Formula; Symmetry; System; Theory; Remark; Result
4H-SiC; P63mc; Rh on C's site, 4H polytype, quasi-cubic (k) C site, charge -1, Rh relaxed off the site, no free-carrier scattering, 1e20 defects/cm³, averaged over directions; r²SCAN + T-matrix and Boltzmann transport; "this method missed its lab check on dopants that give free carriers; the defect's scattering is probably a little low"; "reduction of the lattice thermal conductivity at 300 K 67 %; added thermal resistivity at 300 K 4.7 m K/kW"
diamond (carbon); -; interstitial Cu atom, charge state -2, 1 unpaired electron, free-carrier scattering neglected, defect concentration 1 × 10²⁰ cm⁻³; r²SCAN + T-matrix and Boltzmann transport; "this method missed its lab check on dopants that give free carriers; leaves out scattering by the defect's spin or reorientation"; "reduction of the lattice thermal conductivity at 300 K 86 %; added thermal resistivity at 300 K 2.6 m K/kW"
monoclinic hafnium dioxide; -; Er on the Hf site, defects of charge -1 at 1×10²⁰ cm⁻³, no scattering by free electrons or holes, mean over crystal directions; PBEsol (partly with r²SCAN force constants) + T-matrix and Boltzmann transport; "the same calculation in r2SCAN missed its lab check on dopants that give free carriers; the defect's scattering is probably a little low; the host's anharmonic force constants fit less well than usual"; "reduction of the lattice thermal conductivity at 300 K 3.1 %; added thermal resistivity at 300 K 2.4 m K/kW"
wurtzite aluminium nitride; -; interstitial Ti atom, q = +2, S = 2/2, n_def = 1×10²⁰ cm⁻³, without phonon–carrier scattering, orientational average; PBEsol (partly with r²SCAN force constants) + T-matrix and Boltzmann transport; "the same calculation in r2SCAN missed its lab check on dopants that give free carriers; the defect's scattering is probably a little low; leaves out scattering by the defect's spin or reorientation"; "reduction of the lattice thermal conductivity at 300 K 57 %; added thermal resistivity at 300 K 4.3 m K/kW"
wurtzite gallium mononitride; -; interstitial Cl atom, defects of charge +1 at 1×10²⁰ cm⁻³, no scattering by free electrons or holes, mean over crystal directions; PBEsol (partly with r²SCAN force constants) + T-matrix and Boltzmann transport; "the same calculation in r2SCAN missed its lab check on dopants that give free carriers; the defect's scattering is probably a little low"; "reduction of the lattice thermal conductivity at 300 K 68 %; added thermal resistivity at 300 K 9.5 m K/kW"
alpha-gallia; R3̄c, #167; Cr on the Ga site, charge state 0, 3 unpaired spins, defect concentration 1e20 cm⁻³, isotropic average; PBEsol (partly with r²SCAN force constants) + T-matrix and Boltzmann transport; "the same calculation in r2SCAN missed its lab check; leaves out scattering by the defect's spin or reorientation"; "reduction of the lattice thermal conductivity at 300 K 2.1 %; added thermal resistivity at 300 K 1.4 m K/kW"
corundum (aluminium oxide); -; interstitial C atom, defects of charge -2 at 1×10²⁰ cm⁻³, no scattering by free electrons or holes, mean over crystal directions; r²SCAN + T-matrix and Boltzmann transport; "this method missed its lab check on dopants that give free carriers; the defect's scattering is probably a little low"; "reduction of the lattice thermal conductivity at 300 K 30 %; added thermal resistivity at 300 K 11 m K/kW"
zinc-blende AlP; F-43m; interstitial Ni, neutral, 1e20 defects/cm³; r²SCAN + T-matrix and Boltzmann transport; "this method missed its lab check; rough, as an atom is too loosely held to be harmonic"; "reduction of the lattice thermal conductivity at 300 K 40 %; added thermal resistivity at 300 K 6.4 m K/kW"
zinc-blende Ge₀.₅Si₀.₅; -; interstitial Cr atom, ordered structure, charge state +1, 5 unpaired electrons, free-carrier scattering neglected, defect concentration 1 × 10²⁰ cm⁻³; HSE06 (partly with r²SCAN force constants) + T-matrix and Boltzmann transport; "the same calculation in r2SCAN missed its lab check on dopants that give free carriers; leaves out scattering by the defect's spin or reorientation; the real, disordered material conducts heat much less well"; "reduction of the lattice thermal conductivity at 300 K 50 %; added thermal resistivity at 300 K 7.7 m K/kW"
ZnInGaO₄ (IGZO); R3m, #160; Sb on the Zn site, ordered model, q = +2, 1 unpaired electron(s), no phonon–free-carrier scattering, 1×10²⁰ cm⁻³ defects, direction-averaged; PBEsol (partly with r²SCAN force constants) + T-matrix and Boltzmann transport; "the same calculation in r2SCAN missed its lab check on dopants that give free carriers; the defect's scattering is probably a little low; leaves out scattering by the defect's spin or reorientation; the real, disordered material conducts heat much less well; probably a little high, from the phonon mesh"; "reduction of the lattice thermal conductivity at 300 K 32 %; added thermal resistivity at 300 K 21 m K/kW"
BN; F-43m; interstitial Fe, charge +1, 1 unpaired electron, no free-carrier scattering, 1e20 defects/cm³; r²SCAN + T-matrix and Boltzmann transport; "this method missed its lab check on dopants that give free carriers; the defect's scattering is probably a little low; leaves out scattering by the defect's spin or reorientation; rough, as an atom is too loosely held to be harmonic"; "reduction of the lattice thermal conductivity at 300 K 82 %; added thermal resistivity at 300 K 5.6 m K/kW"
zinc-blende indium monoarsenide; -; Au on the In site, neutral charge state, spin moment 2 μ_B, defect density 1×10²⁰ cm⁻³; HSE06 (partly with r²SCAN force constants) + T-matrix and Boltzmann transport; "the same calculation in r2SCAN missed its lab check; leaves out scattering by the defect's spin or reorientation; from a small supercell, whose images affect the defect strongly"; "reduction of the lattice thermal conductivity at 300 K 67 %; added thermal resistivity at 300 K 74 m K/kW"
rutile SnO2; P42/mnm; interstitial Mg, charge +2, no free-carrier scattering, 1e20 defects/cm³, averaged over directions; r²SCAN + T-matrix and Boltzmann transport; "this method missed its lab check on dopants that give free carriers; the defect's scattering is probably a little low"; "reduction of the lattice thermal conductivity at 300 K 32 %; added thermal resistivity at 300 K 9.8 m K/kW"
beta-Si3N4; P63/m; C on N's site, 2c (on the threefold axis) N site, charge +1, C relaxed off the site, no free-carrier scattering, 1e20 defects/cm³, averaged over directions; r²SCAN + T-matrix and Boltzmann transport; "this method missed its lab check on dopants that give free carriers; the defect's scattering is probably a little low; this method makes the pure crystal's conductivity far too high; a defect's relative effect may be much too large"; reduction of the lattice thermal conductivity at 300 K 31 %
zinc-blende aluminium antimonide; -; interstitial Zn atom, 1 × 10²⁰ neutral defects per cubic centimeter; r²SCAN + T-matrix and Boltzmann transport; this method missed its lab check; "reduction of the lattice thermal conductivity at 300 K 59 %; added thermal resistivity at 300 K 23 m K/kW"
zinc-blende AlAs; F-43m; interstitial F, charge -1, no free-carrier scattering, 1e20 defects/cm³; r²SCAN + T-matrix and Boltzmann transport; "this method missed its lab check on dopants that give free carriers; the defect's scattering is probably a little low"; "reduction of the lattice thermal conductivity at 300 K 55 %; added thermal resistivity at 300 K 12 m K/kW"